First-principles data

S on O's site next to S on O's site in β-Ga2O3 (C2/m) (charge +1, spin 1/2, on the O site with 3 Ga at a mean 1.91 Å and the O site with 3 Ga at a mean 1.91 Å, about Ci symmetry, nucleus: Ga with 4 O at 1.83 to 1.86 Å, 4.77 Å from the atom with the most spin, mean of 2 alike) was studied in HSE06 (remark: this charge is never the stable one; the isotropic part lacks core polarization), where its isotropic hf interaction constant a of ⁶⁹Ga equals 12.9 MHz and its axial hyperfine coupling constant b of ⁶⁹Ga (with A∥ = a + 2b) equals 1.22 MHz.
The reaction H2 → H* + H* (dissociative adsorption) on bare InAs(110) (1.57 nm² cell) was studied in RPBE//r2SCAN+rVV10 (remark: r2SCAN+rVV10 missed its lab check on barriers), where its barrier height referenced to the adsorbed state equals 1.55 eV, its energy of the transition state above the separated reactants equals 1.60 eV, its reverse barrier height E_b,rev equals 0.84 eV and its overall activation energy, largest rise from any state to a later one equals 1.60 eV.